Task: estimate the GGA-PBEsol result for CuLaS2 (P2_1/c) (at p = 4 GPa).
Answer: calculated direct gap Eg,dir 1.156 eV

Task: estimate the WC result for SiGe (P-3m1) (uniaxially strained by -1.5% along [0001]).
Answer: calculated bandgap energy 0.42 eV
Measurements on Si0.5Ge0.5 (alloy, amorphous) find an optical gap of 1.43 eV (film, hydrogenated a-Si,Ge:H, about 50 at.% Ge, magnetron sputtered, Tauc plot).

Q: What does rev-vdW-DF2 give for Mo2S3Se (Cm) (remark: doubtful: it includes the strain energy of another functional's geometry)?
A: The ΔEf is -0.93 eV/atom.

Q: What does HSE give for Mo3O5Se4 (Amm2)?
A: The calculated bandgap energy is 0.00 eV.